Simulation summary

## β-Si3N4 (P63/m), vacancy of N next to a vacancy of Si, charge 0, spin 1/2, on the N site with 3 Si at a mean 1.73 Å, about Cs symmetry, nucleus: Si with 4 N at 1.71 to 1.75 Å, 1.71 Å from the atom with the most spin, mean of 2 alike
HSE06 results
remark: the isotropic part lacks core polarization
weakest principal silicon-29 hyperfine coupling: 26.2 MHz
intermediate-magnitude principal value of the ²⁹Si hyperfine tensor: 30.5 MHz
silicon-29 hyperfine interaction along the principal axis of strongest coupling: 31.2 MHz

## the reaction CH3CH2C(C)O* → CH3CHC(C)O* + H* on Mo(321)
RPBE//rev-vdW-DF2 results
transition-state energy relative to the adsorbed reactant: 0.71 eV

## one Y atom on defect-free freestanding single-layer GaS
RPBE on r2SCAN+rVV10 geometries results
remark: not checked against measurements; a trap on the path costs more to leave; assumes that the spin changes freely
penetration barrier through the sheet from the landing site: 0.51 eV

## the gas-phase reaction BMe2(OAc) → BMe2 + OAc
a collision-limit estimate on r2SCAN-D4//PBE0-D3(BJ) results
remark: not checked against measurements
log10 of the upper limit to the high-pressure-limit rate constant (s⁻¹) at 200 °C: -35.5
log10 of the upper limit to the high-pressure-limit rate constant (s⁻¹) at 300 °C: -25.7
log10 of the upper limit to the high-pressure-limit rate constant (s⁻¹) at 400 °C: -18.9

## tungsten (W) (Im$\bar{3}$m), free-standing (110) nanofilm (thickness 0.67 nm), 3 atomic layers
r2SCAN results
remark: not checked against measurements
per-atom excess energy E$_{exc}$ vs. bulk (0 K): 1.069 eV per atom
excess energy normalized by the nominal surface area at 0 K: 3.61 J/m2

## amorphous indium gallium zinc oxide with an atomic ratio of In:Ga:Zn = 5:1:3, O atom (neighbours Zn at 1.97 Å (which has 4 O), In at 2.13 Å (5 O), In at 2.22 Å (4 O), In at 2.35 Å (6 O); 2.66 Å from the defect) at an O vacancy (charge 0; the missing O was bonded to 3 In and 1 Ga; nearest metals In at 2.0 Å, In at 2.1 Å, In at 2.3 Å, Ga at 2.6 Å and In at 3.5 Å), 1 eV broadening, energy scale calibrated to ZnO's measured peak
r2SCAN with half a core hole results
remark: such values missed their lab check; a learned potential made the glass; it may ionize in a larger cell
O K-edge onset energy (σ = 0.25 Mb): 530.89 eV
center of gravity of the O K-edge absorption from 528 to 548 eV: 538.17 eV
position of the 1st of 3 absorption peaks at the O K edge: 533.6 eV
photon energy of O K-edge absorption peak 2 of 3: 535.4 eV
position of the 3rd of 3 oxygen K-edge X-ray absorption peaks: 538.7 eV

## Ca$_{2}$MgPt$_{2}$ (Immm), r2SCAN structure, axes a < b < c
r2SCAN + spin-orbit coupling results
ρλ along the a axis at constant λ: 13.9 ×10⁻¹⁶ Ω m²
ρλ along the b axis at constant λ: 14.0 ×10⁻¹⁶ Ω m²
c-axis ρ₀λ figure of merit in the constant-mean-free-path approximation: 21.3 ×10⁻¹⁶ Ω m²
ρ×λ figure of merit (constant mean free path, from the isotropic average of the conductivity tensor): 15.8 ×10⁻¹⁶ Ω m²

## Ti$_{80}$Si$_{20}$ as a non-crystalline solid, melt-quenched
LDA on PBEsol geometries results
remark: a learned potential made the glass
total DOS per atom at the Fermi energy: 1.2 states/(eV atom)

## gas-phase reaction Sr(C5Me5)2 + H2O → Sr(C5Me5)(OH) + C5Me5H
ωB97M(2)//PBE0-D3(BJ) results
remark: not checked against measurements
reaction enthalpy ΔH$_{r}$ at T = 298 K: 42.4 kJ/mol

## wurtzite GaN co-doped with Mg (8.33% of cation sites) and Si (8.33% of cation sites), stress-free, one quasi-random Ga40Mg4Si4N48 cell
r2SCAN results
remark: the same calculation in r2SCAN+rVV10 missed its lab check
high-frequency dielectric constant perpendicular to the c axis: 5.20
ε$_{∞}$,∥: 5.36

## TiN(111), with a full layer of F in the places of the next N, surface Ti atom (bonded to 6 N; 3.6 Å below the surface's top heavy atom; one of 12 alike)
RPBE ΔSCF on r2SCAN+rVV10 geometries results
remark: its lab check passed, but had no case like this; an idealized termination
E$_{B}$(Ti 2p3/2) − E$_{B}$(substrate Ti 2p3/2): -0.04 eV

## glassy InGaZnO$_{4}$, H atom (of a hydroxyl; nearest O at 0.982 and 1.86 Å; its O has Ga at 2.00 Å (which has 5 O), In at 2.28 Å (5 O)) at interstitial H (charge +1; as a hydroxyl; nearest metals Ga at 2.4 Å, In at 2.6 Å, Ga at 2.8 Å, Ga at 2.9 Å and Zn at 3.0 Å)
LAK on r2SCAN geometries results
remark: such values missed their lab check, which had only other elements; a learned potential made the glass; includes a lasting rearrangement of the glass
C_Q (e²qQ/h) of ²H: 0.240 MHz
asymmetry parameter of the nuclear quadrupole interaction: 0.10

## N_O in amorphous In-Ga oxide (In:Ga = 1:5), at an O site originally bonded to Ga at 1.87 Å, Ga at 1.89 Å, In at 2.13 Å
HSE06 (relaxed in HSE06) results
remark: a learned potential made the glass; not checked against measurements, and a related check on crystals missed; one site in one model
trap depth E$_{c}$ − E$_{t}$ (+/0): 1.02 eV
trap depth E$_{c}$ − E$_{t}$ (0/-): 1.28 eV
trap level E$_{t}$ − E$_{v}$ (+/-): 1.93 eV
trap level E$_{t}$ − E$_{v}$ (+/0): 2.06 eV
trap level E$_{t}$ − E$_{v}$ (0/-): 1.80 eV

## two-atom system of uncharged Ne and Sc in free space, lowest electronic state found, spin-unrestricted
scalar-relativistic r2SCAN results
⟨S^2⟩ at 0.9 Å separation: 0.79
⟨S^2⟩ at 1 Å separation: 0.77
⟨S^2⟩ at 1.1 Å separation: 0.77
⟨S^2⟩ at 1.2 Å separation: 0.77
⟨S^2⟩ at 1.3 Å separation: 0.77
⟨S^2⟩ at 1.4 Å separation: 0.78

## otherwise H-terminated Si(001)-2×1, band of the symmetric C-H stretch of CH3 bonded to Si (one mode per cell) at the reacting site after the step SiH3CH3(g) → SiH2CH3* + H* (at the two atoms of one dimer (bare Ge and bare Ge)), 2.4 nm² cell
rev-vdW-DF2 results
remark: the product may have lower forms
bond length averaged over the stretching bonds: 1.102 Å

## MgO (Fm-3m), N migration by the interstitial mechanism, path: the lowest for long-range travel, charge -1
r2SCAN results
remark: a rival form or path lies close; not checked against measurements
migration volume (positive if pressure raises the barrier): 1.4 Å3
rate of change of the diffusion barrier with equibiaxial tensile strain in the (001) plane, lowest value over orientations: -166 meV/%
biaxial strain sensitivity of the activation energy for migration, (001) plane, tension positive, signed maximum over orientations: 52 meV/%
smallest signed change in migration barrier per unit tensile strain over all orientations, uniaxial stress along [110]: -129 meV/%
highest change in migration barrier per unit tensile strain over all orientations, uniaxial stress along [110]: 25 meV/%